DFT results

[RPBE//r2SCAN+rVV10] initially bare anatase TiO2(101), after replacing 3.4 O per nm² by S, reaction O(surface) + 1/2 S2(g) → S(surface) + 1/2 O2(g), 1.16 nm² cell (remark: not checked against measurements): mean reaction energy between zero coverage and this coverage = 1.98 eV
[r2SCAN+rVV10] GaN(0001), with OH on three in four of the top Ga atoms and H2O on the rest, after replacing 8.6 OH per nm² by F, reaction OH(surface) + HF(g) → F(surface) + H2O(g), 1.05 nm² cell (remark: not checked against measurements; the polar slab has an unscreened field; the starting surface has a lower form): mean reaction energy between zero coverage and this coverage = -0.20 eV, coverage-averaged reaction energy, 5.7 nm⁻² → this coverage = -0.07 eV
[RPBE//r2SCAN+rVV10] initially clean w-ZnO(10-10) after exchanging 1.5 O per nm² for 2 F each, reaction O(surface) + F2(g) → 2 F(surface) + 1/2 O2(g), cell area 1.34 nm² (remark: not checked against measurements): mean reaction energy between zero coverage and this coverage = -4.46 eV
[RPBE//r2SCAN+rVV10] initially clean Cu(111) after adsorption of 9.1 O atoms per nm², reaction H2O(g) → O(surface) + H2(g), cell area 0.66 nm² (remark: r2SCAN+rVV10 missed its lab check; a rebuilt layer, which a real surface needn't reach): mean reaction energy between zero coverage and this coverage = 1.23 eV
[rev-vdW-DF2//r2SCAN+rVV10] rearranged, initially bare β-Si3N4(0001) with 5.3 N/nm² each replaced by 3 F, reaction N(surface) + 3 HF(g) → 3 F(surface) + NH3(g), cell area 1.50 nm² (remark: not checked against measurements; a rebuilt layer, which a real surface needn't reach; its edge-sharing tetrahedra may be unusually reactive): mean reaction energy between zero coverage and this coverage = -5.23 eV, coverage-averaged reaction energy, 4.0 nm⁻² → this coverage = -2.74 eV
[rev-vdW-DF2//r2SCAN+rVV10] initially clean Ni(100) after adsorption of 8.3 N atoms per nm², reaction NH3(g) → N(surface) + 3/2 H2(g), cell area 0.96 nm² (remark: r2SCAN+rVV10 missed its lab check; its electronic state is in doubt): mean reaction energy between zero coverage and this coverage = -0.06 eV
[RPBE//r2SCAN+rVV10] F-terminated α-cristobalite SiO2(101) surface (4.9 F/nm²) after replacement of 2.5 O atoms per nm² with 2 F each, reaction O(surface) + F2(g) → 2 F(surface) + 1/2 O2(g), cell area 1.63 nm² (remark: not checked against measurements): mean reaction energy between zero coverage and this coverage = -3.75 eV
[rev-vdW-DF2//r2SCAN+rVV10] initially clean Al(100) after adsorption of 18.9 F atoms per nm², reaction HF(g) → F(surface) + 1/2 H2(g), cell area 1.27 nm² (remark: r2SCAN+rVV10 missed its lab check; a rebuilt layer, which a real surface needn't reach): mean reaction energy between zero coverage and this coverage = -1.92 eV
[rev-vdW-DF2//r2SCAN+rVV10] initially bare Si(100), with buckled dimers (p(2×2)), after adsorbing 1.7 Br per nm², reaction Br(g) → Br(surface), 1.18 nm² cell (remark: r2SCAN+rVV10 missed its lab check on metals): mean reaction energy between zero coverage and this coverage = -3.49 eV
[RPBE//r2SCAN+rVV10] a-HfO2, initial OH density 6.7 nm⁻², OH → F exchange 6.7 nm⁻², reaction OH(surface) + HF(g) → F(surface) + H2O(g), cell area 1.20 nm² (remark: not checked against measurements; a rebuilt layer, which a real surface needn't reach; one patch of a glass that a learned potential made): mean reaction energy between zero coverage and this coverage = -0.47 eV, coverage-averaged reaction energy, 5.0 nm⁻² → this coverage = -0.23 eV
[rev-vdW-DF2//r2SCAN+rVV10] MgO(100) from a bare start, with 11.4 O per nm² substituted, each by 2 F, reaction O(surface) + 2 HF(g) → 2 F(surface) + H2O(g), cell area 1.41 nm² (remark: not checked against measurements; a rebuilt layer, which a real surface needn't reach; the slab may be too thin): mean reaction energy between zero coverage and this coverage = -2.03 eV, coverage-averaged reaction energy, 8.5 nm⁻² → this coverage = -1.61 eV
[rev-vdW-DF2//r2SCAN+rVV10] initially clean Mo(110) after adsorption of 10.7 H atoms per nm², reaction H(g) → H(surface), cell area 0.84 nm² (remark: r2SCAN+rVV10 missed its lab check): mean reaction energy between zero coverage and this coverage = -3.14 eV
[HSE06//r2SCAN+rVV10] initially bare Ge(100), with buckled dimers (p(2×2)), after adsorbing 15.6 F per nm², reaction 1/2 F2(g) → F(surface), 1.28 nm² cell (remark: r2SCAN+rVV10 missed its lab check on metals; a rebuilt layer, which a real surface needn't reach): mean reaction energy between zero coverage and this coverage = -3.36 eV, coverage-averaged reaction energy, 12.5 nm⁻² → this coverage = -3.10 eV
[rev-vdW-DF2//r2SCAN+rVV10] initially clean Ir(111) after adsorption of 5.2 H atoms per nm², reaction H(g) → H(surface), cell area 0.76 nm² (remark: r2SCAN+rVV10 missed its lab check): mean reaction energy between zero coverage and this coverage = -2.91 eV
[r2SCAN+rVV10] AlN(10-10), with one F on each top Al and one H on each top N, after adsorbing 6.5 HF per nm², reaction HF(g) → HF(surface, split or whole), 0.93 nm² cell (remark: not checked against measurements; a rebuilt layer, which a real surface needn't reach): mean reaction energy between zero coverage and this coverage = -1.30 eV, coverage-averaged reaction energy, 4.3 nm⁻² → this coverage = -1.65 eV
[rev-vdW-DF2//r2SCAN+rVV10] initially bare Au(100), after adsorbing 5.9 Br per nm², reaction HBr(g) → Br(surface) + 1/2 H2(g), 1.34 nm² cell (remark: r2SCAN+rVV10 missed its lab check): mean reaction energy between zero coverage and this coverage = -0.77 eV
[r2SCAN+rVV10] (010) surface of NiSi (indexed in Pnma with b as the shortest axis), initially clean, following adsorption of 3.5 bromine atoms per nm², reaction Br(g) → Br(surface), cell area 1.13 nm² (remark: not checked against measurements; a rebuilt layer, which a real surface needn't reach; the starting surface has a lower form): mean reaction energy between zero coverage and this coverage = -3.27 eV
[r2SCAN+rVV10] initially clean Ru(10-10) after adsorption of 13.1 O atoms per nm², reaction H2O(g) → O(surface) + H2(g), cell area 0.92 nm² (remark: this method missed its lab check; r2SCAN+rVV10's magnetism here may be an artefact): mean reaction energy between zero coverage and this coverage = 0.05 eV
[RPBE//r2SCAN+rVV10] restructured surface of fluorine-containing amorphous Al2O3 following exchange of 0.9 oxygen atoms per nm² for 2 F apiece, reaction O(surface) + 2 HF(g) → 2 F(surface) + H2O(g), cell area 1.11 nm² (remark: not checked against measurements; one patch of a glass that a learned potential made): mean reaction energy between zero coverage and this coverage = -1.23 eV
[r2SCAN+rVV10] rearranged, initially bare β-Ga2O3(010) with 7.3 O/nm² each replaced by 2 F, reaction O(surface) + F2(g) → 2 F(surface) + 1/2 O2(g), cell area 1.37 nm² (remark: not checked against measurements; a rebuilt layer, which a real surface needn't reach): mean reaction energy between zero coverage and this coverage = -5.16 eV
[rev-vdW-DF2//r2SCAN+rVV10] initially clean TiN(100) after adsorption of 1.4 Cl atoms per nm², reaction HCl(g) → Cl(surface) + 1/2 H2(g), cell area 0.71 nm² (remark: not checked against measurements): mean reaction energy between zero coverage and this coverage = -1.65 eV
[rev-vdW-DF2//r2SCAN+rVV10] initially clean W(110) after adsorption of 14.2 Cl atoms per nm², reaction Cl(g) → Cl(surface), cell area 0.85 nm² (remark: r2SCAN+rVV10 missed its lab check; a rebuilt layer, which a real surface needn't reach): mean reaction energy between zero coverage and this coverage = -3.39 eV
[r2SCAN+rVV10] Si0.5Ge0.5(100)-(2×1), with one H on each dimer atom, after replacing 1.6 H per nm² by F, reaction H(surface) + 1/2 F2(g) → F(surface) + 1/2 H2(g), 1.23 nm² cell (remark: this method missed its lab check on metals; one random arrangement of the alloy): mean reaction energy between zero coverage and this coverage = -3.86 eV
[RPBE//r2SCAN+rVV10] initially clean Ag(100) after adsorption of 3.0 Br atoms per nm², reaction HBr(g) → Br(surface) + 1/2 H2(g), cell area 1.33 nm² (remark: r2SCAN+rVV10 missed its lab check): mean reaction energy between zero coverage and this coverage = -0.83 eV
[rev-vdW-DF2//r2SCAN+rVV10] OH/4H-SiC(0001) (one adsorbate on each top Si) after OH → F substitution at 6.1 nm⁻², reaction OH(surface) + HF(g) → F(surface) + H2O(g), cell area 0.98 nm² (remark: r2SCAN+rVV10 missed its lab check on metals; on the hexagonally stacked one of this polytype's two terraces; the starting surface has a lower form): mean reaction energy between zero coverage and this coverage = -0.20 eV, coverage-averaged reaction energy, 3.1 nm⁻² → this coverage = -0.20 eV
[r2SCAN+rVV10] initially clean Pt(111) after adsorption of 15.0 H atoms per nm², reaction H(g) → H(surface), cell area 0.80 nm² (remark: this method missed its lab check; a rebuilt layer, which a real surface needn't reach; r2SCAN+rVV10's magnetism here may be an artefact): mean reaction energy between zero coverage and this coverage = -2.81 eV
[rev-vdW-DF2//r2SCAN+rVV10] originally bare rutile-type SnO2(110) slab with 3.1 O nm⁻² removed and 2 Cl added in place of each, reaction O(surface) + 2 HCl(g) → 2 Cl(surface) + H2O(g), cell area 1.29 nm² (remark: not checked against measurements; sensitive to the slab's thickness): mean reaction energy between zero coverage and this coverage = -1.79 eV, coverage-averaged reaction energy, 2.3 nm⁻² → this coverage = -1.28 eV